We ran DFT (PBEsol) on Mo2 Pt1 W1 in P4/mmm, tetragonal and found that its elastic Debye temperature is 389.0 K. When Ni1 Pd1 Sn2 in P-3m1, trigonal is calculated with DFT (r2SCAN), the elastic Debye temperature is 276.5 K. When Ru2 Ti1 in Cmmm, orthorhombic is calculated with DFT (PBEsol), the elastic Debye temperature is 382.6 K. When Si3 Sn1 in P3m1, trigonal (+2% (0001) biaxial strain) is calculated with DFT (PBEsol), the elastic Debye temperature is 390.0 K.